DFT results

r2SCAN+rVV10+SOC gives intermetallic V3Rh2Pt (space group P4/mmm) a DOS within ~0.2 eV of EF of 0.946 states/eV per atom.
DFT-PBEsol predicts that the O_N defect in C4NSc8 (space group R-3m) (substituted fraction x = 1/4) (remark: doubtful: the average over energy may be far from the value at the Fermi level itself, and can even change the other way) has a DOS within ~0.4 eV of EF of 0.607 states/eV per atom.
DFT-r2SCAN gives the Mo_Ca defect in calcium tin oxide Ca2SnO4 (space group Pbam) (substituted fraction x = 1/8) a substitutional energy of 6.21 eV.
r2SCAN+SOC gives the Mo_Sc defect in scandium zirconium nitride ScZrN2 (space group P4/mmm) (substituted fraction x = 1/8) a DOS within ~0.4 eV of EF of 0.261 states/eV per atom.
MS-PBEl gives the (001) surface plane of potassium aluminum sulfide KAlS2 (space group C2/c) (7.6 Å thick layer) an ionization potential (IP) of 5.57 eV.
DFT (LDA) predicts that Ga substituting for Zn in ZnSeO3 (space group Pnma) (1 in 8) has a calculated maximum bandgap in the neighbourhood of the Fermi energy of 2.671 eV and a calculated energy of the lowest unoccupied state relative to the highest occupied state of 0.000 eV.
HISS gives the (100) surface plane of intermetallic FePt2Ni (space group I-4m2) (3.7 Å thick layer) a calculated electronic band gap of 0.00 eV.
DFT-PBEsol gives ordered BiSbSe0.5Te2.5 (space group Imm2) an atomic volume of 30.6 Å³/atom.
DFT-r2SCAN gives intermetallic NbPt3Ni8 (space group P3m1) a cell parameter a of 4.707 Å and a unit cell dimension c of 7.597 Å.
r2SCAN+SOC predicts that the Cd_Si defect in ε-FeSi-type NiSi (substituted fraction x = 1/16) (remark: doubtful: it includes the strain energy of another functional's geometry) has a substitutional energy of 0.42 eV.
DFT-r2SCAN predicts that the cobalt palladium germanide CoPdGe4 (space group R-3m) has a cell parameter a of 3.968 Å and a unit cell dimension c of 21.52 Å.
DFT-r2SCAN predicts that a neutral H interstitial in Ga7AlP8 (space group Pm) (32-atom cell) has a largest displacement of a host atom of 0.527 Å.